Compound	Case	Theory	Remark	Minimum segregation energy over all sites, relative to the most stable bulk Cu site (negative if bound) [eV]
Ti at the interface of a Σ13 (431)[-111] symmetric tilt bicrystal of fcc Cu	GB solute coverage = 1.02 atoms nm⁻²	r2SCAN	this method missed its lab check	-0.64